Calculated properties

formula; case; functional; remark; calculated ε̄_p(maj) − E_V of the in-gap C p level, majority spin [eV]; calculated majority-spin C p gap-level bottom above the VBM [eV]; calculated top of the majority-spin-channel C p defect band in the gap, referenced to the VBM [eV]; occupied fraction of the majority-spin C p-derived defect level in the energy gap [%]; fraction of the majority-spin C p in-gap state localized on C [%]
AlN (P63mc) with C on 6.25% of the Al sites (3.0×10²¹ cm⁻³); periodic array of neutral dopants, at the undoped r2SCAN lattice, site symmetry m, no spin-orbit coupling; HSE06 on r²SCAN geometries; not checked against measurements; 2.99; 2.83; 3.10; 100; 48